DFT results

[PBEsol+D3(BJ)] Sb2Se3 [Pnma], +1.5% uniaxial strain along [010] (remark: doubtful): conduction-band effective mass = 0.16 mₑ [experiment: unstrained Sb2Se3 (Pnma): electron mass = 2.2 m_e]
[PBE] HgZnI4, sheet: electron affinity (EA) = 4.25 eV
[r2SCAN+D4] 3R-GaSe, (0001)-plane biaxial strain: +1.5% (remark: without LO-TO splitting): highest-frequency Γ mode without LO–TO splitting = 304 cm^-1 [experiment: unstrained GaSe (γ, R3m): highest zone-centre phonon = 307.4 cm⁻¹ (single crystal, 298 K, A1 mode, Raman scattering)]
[LDA] Mg2ZrTiO6 [I4mm], at 5 GPa: volume per atom = 12.0 Å3/atom
[PW91] InAlSb2 [P3m1], on the lattice of GaAlSb2: calculated lowest direct band-gap energy E_dir = 0.742 eV
[PBEsol] ScInN2 [P3m1, #156]: a-axis lattice constant = 3.536 Å, length of lattice vector c = 5.460 Å, density = 5.274 g/cm^3, ⟨d_NN⟩ = 2.111 Å, d_min(N–first shell) = 2.094 Å, largest N–ligand distance in the first coordination shell = 2.179 Å
[PET-MAD-S 1.6 (machine-learned potential)] Zn3STe2 [I4/mmm, #139]: elastic constant C44 = 28.69 GPa
[rigid-ion Morse (force field)] ZrMg2O4 [Fd-3m, #227]: lowest zone-center optical phonon frequency (negative if imaginary) = 143.7 cm^-1
[SevenNet-l3i5 (machine-learned potential)] FePtNi2 [R-3m]: incompressibility = 186 GPa
[PBEsol] RuTiCa2O6 [P4/mmm, #123] (remark: doubtful: it includes the strain energy of another functional's geometry): formation enthalpy = -2.54 eV per atom
[PBEsol] GaInO3 [R32]: conduction-band effective mass = 0.18 mₑ
[PBE] Sc2TaNbN4 [P3m1], at 7.5 GPa: relative volume change = -2.676 %